* rhombohedral Mg₂Ni₃Sn [R3̄m], Mössbauer signal from 119Sn nuclei: r2SCAN chemical isomer shift of tin relative to SnO₂ or CaSnO₃ 1.57 mm/s, Sn quadrupole splitting 1.37 mm/s, principal component of the electric field gradient at the tin site -16.5 ×10²¹ V/m², Sn quadrupolar asymmetry parameter η_Q 0.00
* tetragonal La₂Pd₄GaSb₃ [P4̄m2]: r2SCAN real part of the dielectric function at 633 nm 0.07, imaginary part of the dielectric constant at a wavelength of 633 nm 13
* RbLiNpCl5 [C2/c]: r²SCAN+rVV10 distance to the convex hull 82 meV per atom, atomisation energy per atom 4.05 eV/atom, ρ 3.45 g/cm3, ΔE_f with SOC -2.283 eV/atom
* monoclinic MnFeF₄ [P2₁/c]: r²SCAN+U m_h* normal to the bc plane 13 m_e, hole effective mass along the b axis 23 m_e